First-principles data

When Ba5Ta4O15 (P-3m1) is calculated with HSE06, the negative of the reaction energy for CO2 uptake is 1.71 eV per molecule.
When Ba3Sb2O8 (R-3m, #166) is calculated with HSE06 (remark: the crystal is unstable), the negative of the reaction energy for CO2 uptake is 2.59 eV per molecule.